{"compound": "Ru(EtCp)2 adsorbed on amorphous Si2N2O with 1.7 NH2, 3.4 OH and 3.4 NH per nm²", "system": "coverage 0.85 per nm², intact", "method": "HSE06-D3//r2SCAN+rVV10", "remark": "not checked against measurements; one small patch, and a learned potential made the glass; the surface is metastable, as it has a lower form", "electronic adsorption energy ΔE_ads, exothermic negative [eV]": -0.96}
{"compound": "a-InGaZnO₄ cooled at a rate of 270 × 10¹² K/s", "system": "In atom (bonded to 5 O; 3.77 Å from the defect) at an O vacancy (charge +2; the missing O was bonded to 2 In and 1 Ga; nearest metals In at 2.6 Å, In at 2.6 Å, Zn at 2.8 Å, In at 2.9 Å and Ga at 3.1 Å)", "method": "r²SCAN", "remark": "not checked against measurements; a learned potential made the glass; without the cell's charged background, about 0.2 eV higher per unit of positive charge; with the core hole its sign may differ", "ΔE_B(In 1s, initial state) with respect to the pristine-film In average [eV]": 0.27, "In 1s BE shift (initial state only, same atom, defective minus pristine) [eV]": 0.28}